Computed values

r2SCAN meta-GGA run on Mo3S3I (R-3) finished: states at the Fermi level per eV per atom of its element (Mo 4d) = 0.90, states at the Fermi level per eV per atom of its element (S 3p) = 0.37, states at the Fermi level per eV per atom of its element (I 5p) = 0.11
r2SCAN meta-GGA run on BaPd2Ag10 (Fmmm) finished: states at the Fermi level per eV per atom of its element (Ba 5d) = 0.56, states at the Fermi level per eV per atom of its element (Pd 4d) = 0.29, states at the Fermi level per eV per atom of its element (Ag 4d) = 0.044
r2SCAN meta-GGA run on Y2RuAu (Fm-3m) finished: states at the Fermi level per eV per atom of its element (Y 4d) = 0.45, states at the Fermi level per eV per atom of its element (Ru 4d) = 0.62, states at the Fermi level per eV per atom of its element (Au 5d) = 0.099
r2SCAN meta-GGA run on Nb2V4W5 (#2) finished: states at the Fermi level per eV per atom of its element (Nb 4d) = 0.65, states at the Fermi level per eV per atom of its element (V 3d) = 1.21, states at the Fermi level per eV per atom of its element (W 5d) = 0.42